First-principles data

low-density a-InGaZnO4 model with ρ = 5.24 g·cm⁻³, In atom (bonded to 6 O; 2.73 Å from the defect) at interstitial H (charge -1; as a hydroxyl; nearest metals Zn at 2.7 Å, In at 2.7 Å, Ga at 3.0 Å, Ga at 3.1 Å and In at 3.2 Å); DFT (r2SCAN) (remark: not checked against measurements; a learned potential made the glass; metals trap two of the electrons, and in HSE06 such forms are almost never as stable as charge +1; includes a lasting rearrangement of the glass; without the cell's charged background, about 0.2 eV higher per unit of positive charge; with the core hole its sign may differ); initial-state In 1s binding-energy shift (relative to its element's mean in the defect-free film): -0.11 eV; initial-state In 1s binding-energy shift (relative to the same atom without the defect): -0.21 eV